Calculated properties

formula, symmetry, theory, enthalpy of formation [eV/atom]
bismuth hafnium oxide (Bi12HfO20), I23, r2SCANh, -1.45
LuBiS3, Pnma, HSE, -1.27
lithium orthogermanate (Li4GeO4), Cmcm, r²SCAN, -2.15
Ag5BiO4, P21/c, HSE, -0.32
calcium niobium oxide (Ca4Nb2O9), P-3c1, HSE, -3.06
Ag5Au5Zn2, C2/m, r²SCAN, -0.10
bcc tungsten, -, r²SCAN, 0.00
scandium sulfide (Sc4S), R-3m, r²SCAN, -0.79
τ-Co21Al2B6, -, r²SCAN, -0.16
mercury beryllium selenide (Hg3BeSe4), I-42m, r²SCAN, -0.40
scandium rhodium zinc boride (Sc2Rh5ZnB2), P4/mbm, r2SCAN+rVV10, -0.88
potassium mercury phosphide (K4HgP2), R-3m, HSE06+D3, -0.44
Na2MgSi3O8, P21, HSE, -2.73
SrFeSbO5, Pbam, r²SCAN, -2.06
tin niobium selenide (SnNbSe2), P-6m2, r2SCAN+rVV10, -0.78
barium yttrium selenide (BaY2Se4), Pnma, r²SCAN, -2.31